Simulation summary

compound; space group; case; functional; result
Au2 Ca3 P2 Sr1; Cm; -; PET-OMat-S (machine-learned potential); average volume per atom 28.6 Å^3/atom
Ba2Cu3BiO6; P4/mmm; neutral Bi vacancy, 48-atom cell; DFT (r2SCAN); electronic density of states near the Fermi level (within about 0.4 eV) 0.585 states/eV per atom